Computed values

MnPtO4 (space group P21212) was studied in r²SCAN+U, where its ΔH_f equals -1.3 eV/atom. Within DFT-r2SCAN, ScZr6N8 (space group Fm-3m) is found to have a ΔH_f of -1.9 eV/atom. LiZnGaAs2 (space group P-4m2) was studied in DFT-r2SCAN, where its ΔH_f equals -0.5 eV/atom. Within rev-vdW-DF2, In2Sn2Sb3 (space group R-3m) is found to have a ΔH_f of 0.0 eV/atom. Zr3Ti2Rh3 (space group P63/mcm) was studied in DFT-r2SCAN, where its ΔH_f equals -0.7 eV/atom. Within DFT-r2SCAN, WSi2N4 (space group R3m) is found to have a ΔH_f of -1.1 eV/atom. Within DFT-r2SCAN, Sr4PtSb2 (space group I-42d) is found to have a ΔH_f of -1.1 eV/atom. B2S3 (space group Cmc2_1) was studied in HSE06+D3, where its ΔH_f equals -0.3 eV/atom. Experiment gives B2S3 (phase not stated) a formation enthalpy of -240.6 kJ/mol (298 K). KNa2PO4 (space group Pna21) was studied in DFT-PBEsol, where its ΔH_f equals -2.2 eV/atom. Within DFT-r2SCAN, Sr2AgHgCdV3O12 (space group Ibca) is found to have a ΔH_f of -2.3 eV/atom. Within DFT-r2SCAN, SrAg3SF (space group P4/nmm) is found to have a ΔH_f of -1.5 eV/atom. Within DFT-r2SCAN, Hf4TiSn3O16 (space group P2) is found to have a ΔH_f of -3.0 eV/atom. Within DFT-r2SCAN, SmNiBC (space group P4/nmm) is found to have a ΔH_f of -0.5 eV/atom. Zn(NH2)F (space group Pna21) was studied in DFT-r2SCAN, where its ΔH_f equals -1.1 eV/atom. Within DFT-r2SCAN, Li3MgGeP3 (space group Cc) is found to have a ΔH_f of -0.6 eV/atom. Li6Y2Mg11 (space group R-3m) was studied in DFT-r2SCAN, where its ΔH_f equals 0.0 eV/atom. Within DFT-r2SCAN, Ta3MoTc3 (space group Cmmm) is found to have a ΔH_f of -0.5 eV/atom. Within r²SCAN+rVV10, CsZnSb (space group I4/mmm) is found to have a ΔH_f of -0.3 eV/atom. Within r²SCAN+rVV10, Rb2CN2 (space group Immm) is found to have a ΔH_f of -0.6 eV/atom. Zr2Nb2In (space group I4/mmm) was studied in DFT-r2SCAN, where its ΔH_f equals -0.2 eV/atom. Within DFT-r2SCAN, Sc3Pt4Zn (space group P4/mmm) is found to have a ΔH_f of -1.2 eV/atom. Li2Zr3N4 (space group P6_3mc) (treated as non-magnetic) was studied in DFT-r2SCAN, where its ΔH_f equals -1.5 eV/atom. Within DFT-HSE06, Pb5Cu2Se6 (space group R-3m) is found to have a ΔH_f of -0.5 eV/atom. La2Be2SiO7 (space group C2/c) was studied in DFT-HSE06, where its ΔH_f equals -3.2 eV/atom.